Crystal  Symmetry  Case  Theory  Remark  Result
wurtzite GaN  P63mc  B on Ga's site next to a vacancy of Ga, charge 0, C1 symmetry, local vibrational mode: the 2nd highest of 6  DFT (r2SCAN)  the ground state's spin is unsure; may lie within the host's longitudinal optical band  harmonic frequency ω 761 cm^-1; harmonic local-mode frequency with boron-10 substituted for the defect's boron-11 atom 776 cm^-1
a Si dangling bond (backed by two N and one O) with Al in place of the Si near the interface of Si4O5N2 on Si(001)  -  4.1 Å into the amorphous Si4O5N2 from interface 1  HISS  one site in one model; shallow levels aren't counted  thermodynamically stable charge state across the entire band gap of Si 0.00 e
Mo$_3$Si (trimolybdenum silicide)  Pm$\bar{3}$n, no. 223  B trapped at a vacancy of Si, B next to 12 Mo, including the vacancy's formation, B taken from B2H6 with release of H2, removed Si referred to the pure element  r²SCAN+rVV10 on rescaled r²SCAN geometries  not checked against measurements  dissolution energy neglecting zero-point vibrations 1.96 eV; energy of dissolution (r2SCAN ZPVE included) 1.56 eV
theta-Al2O3  C2/m  Mg on Al's site next to Si on Al's site, charge -1, spin 1/2, on the Al site with 4 O at a mean 1.77 Å and the Al site with 6 O at a mean 1.93 Å, about C1 symmetry, nucleus: Al with 4 O at 1.77 to 1.82 Å, 2.56 Å from the atom with the most spin  PBEsol on HSE06 geometries  this charge is never the stable one; the isotropic part lacks core polarization  ²⁷Al isotropic hyperfine coupling constant 145 MHz; ²⁷Al dipolar hyperfine coupling b (A$_∥$ = a$_{iso}$ + 2b) 12.7 MHz
second intermediate in the aqueous cleavage of the Si-Si bond of SiF3-Si(GeH3)3 (a cluster model of SiGe) by OH⁻  -  3 further explicit waters, etchant at 1 mol/L, associative path; at this point: adduct  B3LYP-D4/C-PCM  -  d(Si–Si) for the bond to the leaving group 2.420 Å
gaseous BMe2Br  -  name: bromodimethylborane  binary-encounter-Bethe (BEB) theory on G0W0 levels//ωB97X-D3(BJ)  not checked against measurements  total electron impact ionisation cross-section at 100 eV 12.0 Å²; total electron impact ionisation cross-section at 200 eV 9.17 Å²; total electron impact ionisation cross-section at 500 eV 5.23 Å²; total electron impact ionisation cross-section at 1000 eV 3.13 Å²
rhombohedral lanthanum aluminate  R$\bar{3}$c, no. 167  lanthanum vacancy defect (Vac$_\text{La}$), net spin 1 μB at charge -2 and 0 μB at charge -3  hybrid DFT (HSE06)  such values missed their lab check  effective phonon energy ħΩ in charge state -2, along the -2/-3 configuration coordinate 19 meV; structural relaxation energy of the q = -3 state from the atomic positions of the q = -2 state 1.29 eV; Huang-Rhys parameter for charge state -3, from the relaxed geometry of charge state -2 49; effective phonon energy ħΩ in charge state -3, along the -2/-3 configuration coordinate 22 meV; emission bandwidth at 0 K for electron capture by a center of charge -2 0.50 eV
diamond cubic Si  Fd-3m  Ge on Si's site next to Te on Si's site, net spin 1 μB at charge +1 and 0 μB at charge 0  hybrid DFT (HSE06)  depends on the cell's size; such values missed their lab check  structural relaxation energy of the q = +1 state from the atomic positions of the q = 0 state 0.01 eV; Huang-Rhys parameter for charge state +1, from the relaxed geometry of charge state 0 0.51; effective phonon energy ħΩ in charge state +1, along the +1/0 configuration coordinate 29 meV; structural relaxation energy of the q = 0 state from the atomic positions of the q = +1 state 0.01 eV; Huang-Rhys parameter for charge state 0, from the relaxed geometry of charge state +1 0.50; effective phonon energy ħΩ in charge state 0, along the +1/0 configuration coordinate 28 meV